First-principles data

PET-OMat-S (machine-learned potential) run on CdMnAsCl [No. 160], -1% biaxial strain in the (10-10) plane (remark: not the ground state) finished: volume per atom = 27.5 Å³ per atom
PBE+D3(BJ) run on WNb3S7Se [No. 156] (remark: doubtful) finished: DOS within ~0.4 eV of EF = 0.532 states/eV per atom